amorphous InGaZnO4 (cooled at 3 K/ps), Zn atom (bonded to 5 O; 3.11 Å from the defect) at interstitial H (charge -1; as H on metal; nearest metals In at 1.9 Å, In at 2.0 Å, Ga at 2.7 Å, Ga at 2.8 Å and Zn at 3.0 Å) by HSE06 on r2SCAN geometries (remark: such values missed their lab check; a learned potential made the glass; usually not the lowest form at this charge; the sign means little, as η is near 1) => quadrupole coupling C_Q of ⁶⁷Zn 19.4 MHz
unsupported (110) slab of rutile TiO2 (space group P42/mnm) containing 4 cation layers, 2×1 cell, with 1 × (O replaced by 2 F) on each face per 38 Å² cell by HSE06 on r2SCAN+rVV10 geometries (remark: not checked against measurements; the k-mesh can miss a band edge) => electron affinity (from the bulk band edge, mean of both faces) 5.48 eV
BBB* → B2* + B* on Mo(110) by harmonic transition-state theory on RPBE//rev-vdW-DF2 (remark: a much lower path may exist) => log10 of the forward rate constant in s⁻¹ (200 °C) 0.3, log10 of the forward rate constant in s⁻¹ (300 °C) 2.5, log10 of the forward rate constant in s⁻¹ (400 °C) 4.1, log10 of the backward rate constant in s⁻¹ (300 °C, per site at unit coverages) 8.3
the gas-phase dissociative electron attachment e⁻ + MeCN → CMe⁻ + N, parent molecule: acetonitrile by r2SCAN-D4//ωB97X-D3(BJ) (remark: not checked against measurements) => thermochemical threshold energy at 0 K 8.34 eV